Simulation summary

Q: What does WC give for IrNi3Si2 in P-3m1 (on the lattice of CoNi3Si2)?
A: The electronic density of states near the Fermi level (within about 0.2 eV) is 0.371 states/eV per atom.

Task: estimate the LDA (VWN) result for beta-CoAl (at 3 GPa).
Answer: electronic density of states near the Fermi level (within about 0.2 eV) 0.399 states/eV per atom and average electron speed at the Fermi level 3.030 10⁵ m/s

Q: What does GGA-PBE give for Hg2BiBr in #160 (in the unit cell of Hg2BiCl)?
A: The electronic density of states near the Fermi level (within about 0.2 eV) is 0.183 states/eV per atom.

Task: estimate the r²SCAN result for Heusler YAu2In in Fm-3m.
Answer: electronic density of states near the Fermi level (within about 0.2 eV) 0.391 states/eV per atom and average electron speed at the Fermi level 8.877 10⁵ m/s